Calculated properties

zinc(II) oxide, N_O, +1 charge state with 2 unpaired e⁻; r²SCAN (remark: sensitive to a small gap between the defect's levels); on-site force constant of N along the softest direction 8.7 eV/Å²; on-site force constant of N along the intermediate principal axis 10.8 eV/Å²; maximum principal value of the onsite force-constant tensor Φii of the nitrogen atom 13.0 eV/Å²